Calculated properties

According to PET-OMat-S (machine-learned potential), BiBaLi<sub>2</sub>P (I4mm, no. 107) has a lowest zone-center optical phonon frequency (negative if imaginary) of 73.87 1/cm.
According to LDA, Ba<sub>4</sub>ClF<sub>7</sub> (Pm, no. 6) has a m<sub>e</sub>* of 0.48 mₑ.